Computed values

At the LAK on r2SCAN geometries level, a Zn atom (neighbours O at 1.94, 2.04 and 2.10 Å; H at 1.66 Å; nearest metal Ga at 3.00 Å; 1.59 Å from the defect) at an O vacancy holding one H (charge -1; as H on metal; the missing O was bonded to 2 In and 2 Zn; nearest metals Zn at 1.6 Å, Zn at 2.2 Å, In at 2.3 Å, In at 2.6 Å and Zn at 3.1 Å) in InGaZnO4 with an amorphous structure (remark: such values missed their lab check; a learned potential made the glass; it may ionize in a larger cell; metals trap two of the electrons, and in HSE06 such forms are almost never as stable as charge +1; includes a lasting rearrangement of the glass) shows a quadrupole coupling C_Q of ⁶⁷Zn of -16.9 MHz and a field-gradient asymmetry η of 0.43.